DFT results

crystal & symmetry & system & method & remark & result \\
\hline
the reaction Si(CH3)3(OH)* → Si(CH3)3* + OH* on Ru(0001) & - & - & RPBE//rev-vdW-DF2 & not checked against measurements & ΔrE for separately adsorbed species 0.64 eV \\
hydroxylated monoclinic ZrO2(-111) slab carrying 4.5 bridging OH groups per square nanometer & - & band of the rock of CH3 bonded to Si (mixed with the antisymmetric Si-C stretch of CH3 bonded to Si; the 3rd highest in wavenumber of 3 such; 2 modes per cell) at the reacting site after the step O-H* + SiMe3(NMe2) → O-SiMe3* + HNMe2, 1.3 nm² cell & DFT-PBEsol & such values missed their lab check in r2SCAN+rVV10; the product may have lower forms & harmonic vibrational frequency (intensity-weighted average) 657 cm⁻¹ \\
the gas-phase reaction Mg(nPr)2 → MgH(nPr) + propene & - & - & r²SCAN-D4//PBE0-D3(BJ) & not checked against measurements & heat of reaction at 298 K (ΔH, negative if exothermic) 91.1 kJ mol⁻¹ \\
isolated neutral As–Br diatomic system & - & lowest electronic state found, classical scattering by the repulsive part of the potential, by centre-of-mass energy & scalar-relativistic ωB97M-V & not checked against measurements & σm at 100 eV 4.24 Å²; σm at 300 eV 2.58 Å²; σm at 1000 eV 1.41 Å²; σm at 3000 eV 0.737 Å² \\
a 4-layer stack of MoS2 in AbA BcB AbA BaB stacking & - & sites lettered from the bottom, anions in capitals & optB86b-vdW & not checked against measurements & VBM relative to the vacuum level above -5.496 eV; conduction band edge with respect to the vacuum level above the slab -4.487 eV \\
gallium arsenide & F-43m & ordered alloy with Cd on 1 of 8 Ga sites, neutral Ga7CdAs8 cell of symmetry F-43m, in tension along [111], other stresses relaxed & DFT-r2SCAN & - & true stress σ at a tensile strain of 15% 11.7 GPa; true stress σ at a tensile strain of 16.2% 11.6 GPa; true stress σ at a tensile strain of 17.5% 8.80 GPa \\
Al & Fm-3m & cleavage through a sheet of Zr on Al sites in the (111) plane, 3.63 Zr per nm² or 1 per 4 primitive cells of the plane, neutral cell, cut between atomic planes 2.30 Å apart & RPBE on rescaled r²SCAN geometries & the same calculation in r2SCAN missed its lab check & E_seg per Zr atom (bulk → relaxed cleavage surface, negative values weaken cohesion) 0.26 eV; relative change in relaxed work of separation with respect to the pure crystal 9.7 % \\
β-Si3N4(0001) with 6.0 OH and 6.0 NH per nm² & - & dicarbonyl(methylcyclopentadienyl)(nitrosyl)molybdenum adsorbed, 1.50 nm² cell & transition-state theory on ωB97M-V//r²SCAN+rVV10 & not checked against measurements; the slab has a lower form & Arrhenius Ea for molecular desorption at 250 °C 0.77 eV; log10 k_des (k_des in s⁻¹) for desorption of the intact molecule at 150 °C 8.6; log10 k_des (k_des in s⁻¹) for desorption of the intact molecule at 250 °C 10.4; log10 k_des (k_des in s⁻¹) for desorption of the intact molecule at 350 °C 11.6; log10 k_des (k_des in s⁻¹) for desorption of the intact molecule at 450 °C 12.4 \\
α-quartz silica & - & substitutional Hf on the Si site neighboring substitutional P on the Si site (Hf_Si–P_Si), charge +1 & DFT-r2SCAN & such values missed their lab check & initial-state Si 2p core-level binding energy shift relative to the pristine crystal for an atom 4.3 Å from the defect center 0.42 eV; initial-state Si 2p core-level binding energy shift relative to the pristine crystal for an atom 4.5 Å from the defect center 1.19 eV; initial-state O 1s core-level binding energy shift relative to the pristine crystal for an atom 4.7 Å from the defect center 0.91 eV \\
gas-phase reaction SiH3(hfac) → SiH3 + hfac & - & hfac: hexafluoroacetylacetonato & CCSD(T)//PBE0-D3(BJ) & not checked against measurements & reaction enthalpy for bond cleavage at 298 K 404.7 kJ mol⁻¹ \\
the gas-phase reaction Rh(hfac)(CO)2 → Rh(hfac)(CO) + CO & - & hfac: hexafluoroacetylacetonato & a collision-limit estimate on r²SCAN-D4//PBE0-D3(BJ) & not checked against measurements & log10 of an upper bound on the high-pressure rate constant in s⁻¹ at 200 °C -8.3; log10 of an upper bound on the high-pressure rate constant in s⁻¹ at 300 °C -3.7; log10 of an upper bound on the high-pressure rate constant in s⁻¹ at 400 °C -0.4 \\
the gas-phase dissociation EtOH → CH2CH2OH + H & - & parent molecule: ethanol & B2GP-PLYP-D3(BJ)//ωB97X-D3(BJ) & not checked against measurements & 0 K bond dissociation energy 4.24 eV \\